| Crystal | Symmetry | System | Theory | Remark | Theoretical E_gap [eV] | measured |
|---|---|---|---|---|---|---|
| Ga3 Os1 | P42/mnm | - | DFT-HSE06 | - | 1.2 | - |
| AgInSnTe3Se | P1 | - | DFT-HSE06 | - | 1.4 | - |
| B19 TiPd | Pmma | - | DFT-HSE06 | - | 0.0 | - |
| ScCo3B2 | P6/mmm | - | LAK | - | 0.0 | - |
| magnesium telluride | P42/mnm | under 4 GPa pressure | DFT-HSE06 | - | 1.1 | MgTe (phase not stated) at ambient pressure: band gap = 3.49 eV |
| Hf1 Mg2 O4 | C2/m | ε_biax = -2.25% in the (100) plane, all other strains zero | r2SCAN50 | - | 9.0 | - |
| Ge3 La1 Pt1 | I4mm | uniaxial ε_[001] = +3%, ε_⊥ = 0 | HSE12s | - | 0.0 | - |
| sodium zirconium chloride | R-3 | - | HSE06+D3 | - | 5.0 | - |
| Sc2Mn3Sn | C2/m | - | HISS | - | 0.0 | - |
| Cd2 Mg1 Te4 Zn1 | Pmm2 | - | DFT-HSE06 | - | 2.0 | - |
| Pb1 Se1 Sn1 Te1 | Pmn21 | - | HSE12s | - | 0.9 | - |
| Lu2O2Te | P-3m1 | - | DD-RSH-CAM+SOC | - | 1.0 | - |
| Ba3ZrTi2O9 | P-3m1 | - | DFT-HSE06 | - | 3.6 | - |
| NaInSnF6 | P312 | - | DFT-HSE06 | - | 4.0 | - |
| Bi1 I6 Li2 Na1 | R3 | - | DFT-HSE06 | - | 3.5 | - |
| dicopper trioxide | Fdd2 | - | DFT (LDA) | doubtful: the gap is so narrow that the bands may be crossed or inverted | 0.1 | - |
| Au3AsTe4 | I-42m | +1.5% biaxial strain in the (001) plane | DFT-HSE06 | - | 0.0 | - |
| chalcopyrite CuAlSe2 | I-42d | - | DFT-r2SCAN | - | 1.5 | band gap = 2.67 eV (chalcopyrite) |
| aluminum monoxycarbide | P-4m2 | - | MS2 | - | 1.2 | - |
| La2 O1 Se2 | Ibam | - | DFT-HSE06 | - | 1.5 | - |
| C1 Ge1 Si4 | Imm2 | at the lattice parameters of SnSi4C | DFT-PBEsol | - | 0.0 | - |
| HgBe3S2Te2 | R3m | - | DFT-HSE06 | - | 0.0 | - |
| Au1 Ga1 Te2 | P1 | (001)-plane biaxial strain: +0.5% | M08-SO | - | 2.6 | - |
| AuSiAs | R3m | - | DFT-HSE06 | - | 1.4 | - |